OH adsorbed on Al/Ru-terminated RuAl(110), supercell area of 1.01 nm²
functional: r2SCAN+rVV10//rev-vdW-DF2
remark: not checked against measurements; the surface itself rearranges; the slab's lower magnetic state isn't used
mean formation energy per adsorbate (13.8 per nm², against H2O(g) and H2(g)): -0.81 eV
mean formation energy per adsorbate (15.8 per nm², against H2O(g) and H2(g)): -0.71 eV

surface-bound acetylacetonato ligands on Al-terminated Ni2Al3 (10-11), 1.21 nm² cell, acac: acetylacetonate
functional: RPBE//rev-vdW-DF2
remark: not checked against measurements
mean formation energy per adsorbate (0.8 per nm², against CH4(g), H2O(g) and H2(g)): 4.36 eV
mean formation energy per adsorbate (1.7 per nm², against CH4(g), H2O(g) and H2(g)): 4.45 eV
mean formation energy per adsorbate (2.5 per nm², against CH4(g), H2O(g) and H2(g)): 4.62 eV
mean formation energy per adsorbate (3.3 per nm², against CH4(g), H2O(g) and H2(g)): 5.05 eV

an adlayer of atomic P on Al/Cu-terminated η2-CuAl(001) (axes b < c < a), 1.23 nm² cell
functional: RPBE//rev-vdW-DF2
remark: not checked against measurements; the surface itself rearranges; lies above a mixture of thinner and denser layers in rev-vdW-DF2
mean formation energy per adsorbate (7.3 per nm², against PH3(g) and H2(g)): -0.43 eV
mean formation energy per adsorbate (8.1 per nm², against PH3(g) and H2(g)): -0.33 eV